Simulation summary

| compound | symmetry | case | functional | result |
|---|---|---|---|---|
| BaPtZn | P63/mmc | neutral Ba vacancy (site 2 of 2), 36-atom cell | GGA-PBEsol | DOS within ~0.4 eV of EF 0.350 states/eV per atom |
| Au2AgAl | P4/mmm, no. 123 | neutral Ag on the Au site (AgAu), simulation box of 32 atoms | r²SCAN+SOC | DOS within ~0.4 eV of EF 0.269 states/eV per atom |
| D019 WIr3 | P63/mmc | Ni substituting for Ir, 1 in 18 | r²SCAN | DOS within ~0.4 eV of EF 0.574 states/eV per atom |
| Fe2NiB2 | P4/mbm | Al substituting for Fe, 1 in 16 | GGA-PBEsol | DOS within ~0.4 eV of EF 0.773 states/eV per atom; spin polarization near EF -15.94 %; total spin magnetic moment of the cell 23.31 μ_B; maximum site-projected spin moment 1.600 μ_B |